{"formula": "Sr3HfTaNbO9", "sg": "No. 38", "xc": "DFT (PBE)", "remark": "doubtful: it includes the strain energy of another functional's geometry", "ΔE_mix vs. Cmmm Sr3HfNb2O9 and Cmmm Sr3HfTa2O9 [meV/atom]": -7.646}